| Formula | Functional | Result |
|---|---|---|
| the reaction CH2OH* → CHOH* + H* on Mo(321) | harmonic transition-state theory on RPBE//rev-vdW-DF2 | log10 of the forward rate constant in s⁻¹ (200 °C) 3.5; log10 of the forward rate constant in s⁻¹ (300 °C) 5.1; log10 of the forward rate constant in s⁻¹ (400 °C) 6.2; log10 of the backward rate constant in s⁻¹ (300 °C, per site at unit coverages) 5.1 |
| dissociation of adsorbed HCHO into adsorbed HCO and H on Ru(0001) | harmonic transition-state theory on RPBE//rev-vdW-DF2 | log10 of the forward rate constant in s⁻¹ (200 °C) 13.0; log10 of the forward rate constant in s⁻¹ (300 °C) 13.1; log10 of the forward rate constant in s⁻¹ (400 °C) 13.1; log10 of the backward rate constant in s⁻¹ (300 °C, per site at unit coverages) 8.5; log10 of the reaction probability per collision from the gas (300 °C) -0.1 |